DFT results

We ran transition-state theory on rev-vdW-DF2//r2SCAN+rVV10 on the reaction GeH3Cl(g) → GeH3* + Cl* (dissociative adsorption; the two halves go to facing atoms of two dimer rows) at whichever two nearby dimer atoms give the lowest path (bare Si and bare Si) on clean Si(001)-2×1 (2.36 nm² cell) (remark: r2SCAN+rVV10 missed its lab check on barriers; a state with two lone dangling bonds may have a lower, spin-polarized form; the saddle may be that of another motion) and found that its log10 of the rate of crossing the barrier in s⁻¹ (from the gas at 1 Torr, per free site, 600 °C) is 4.5, its log10 of the rate of crossing the barrier in s⁻¹ (from the gas at 1 Torr, per free site, 800 °C) is 4.1 and its log10 of the rate of crossing the barrier in s⁻¹ (from the gas at 1 Torr, per free site, 1000 °C) is 3.8.
When the ligand transfer F* + GeCl4 → Cl* + GeFCl3, which hands Cl to a top Hf atom (originally bonded to 6 F) on HfF4(100) (1.52 nm² cell) is calculated with transition-state theory on RPBE//r2SCAN+rVV10 (remark: r2SCAN+rVV10 missed its lab check on barriers; the products lie above the transition state), the log10 of the rate of crossing the barrier in s⁻¹ (from the gas at 1 Torr, per free site, 150 °C) is -16.0, the log10 of the rate of crossing the barrier in s⁻¹ (from the gas at 1 Torr, per free site, 250 °C) is -12.9 and the log10 of the rate of crossing the barrier in s⁻¹ (from the gas at 1 Torr, per free site, 350 °C) is -10.8.
We ran transition-state theory on rev-vdW-DF2//r2SCAN+rVV10 on the reaction NH3(g) + H* → NH2* + H2(g) (exchange with a surface group; the molecule's H atom bonds to the surface group's H atom, and the rest of the molecule stays on the surface) at a surface Ga atom on otherwise clean GaN(10-10) (1.32 nm² cell) (remark: not checked against measurements) and found that its log10 of the rate of crossing the barrier in s⁻¹ (from the gas at 1 Torr, per free site, 700 °C) is 2.3, its log10 of the rate of crossing the barrier in s⁻¹ (from the gas at 1 Torr, per free site, 900 °C) is 2.6, its log10 of the rate of crossing the barrier in s⁻¹ (from the gas at 1 Torr, per free site, 1100 °C) is 2.8, its log10 of the rate constant of crossing the barrier in s⁻¹ (from the adsorbed state, 700 °C) is 5.6, its log10 of the rate constant of crossing the barrier in s⁻¹ (from the adsorbed state, 900 °C) is 7.2 and its log10 of the rate constant of crossing the barrier in s⁻¹ (from the adsorbed state, 1100 °C) is 8.2.
We ran transition-state theory on RPBE//r2SCAN+rVV10 on the reaction NH3(g) + CH3* → NH2* + CH4(g) (exchange with a surface group; the molecule's H atom bonds to the surface group's C atom, and the rest of the molecule stays on the surface) at a surface Ga atom on H-passivated Al₀.₂₅Ga₀.₇₅N(0001), except at the reaction site (θ(H) = 3/4, H adsorbed on a neighbouring Ga atom, in-plane cell area 1.04 nm²) (remark: not checked against measurements; one random arrangement of the alloy) and found that its log10 of the rate of crossing the barrier in s⁻¹ (from the gas at 1 Torr, per free site, 700 °C) is 0.3, its log10 of the rate of crossing the barrier in s⁻¹ (from the gas at 1 Torr, per free site, 900 °C) is 0.6, its log10 of the rate of crossing the barrier in s⁻¹ (from the gas at 1 Torr, per free site, 1100 °C) is 0.9, its log10 of the rate constant of crossing the barrier in s⁻¹ (from the adsorbed state, 700 °C) is 5.7, its log10 of the rate constant of crossing the barrier in s⁻¹ (from the adsorbed state, 900 °C) is 7.0 and its log10 of the rate constant of crossing the barrier in s⁻¹ (from the adsorbed state, 1100 °C) is 7.9.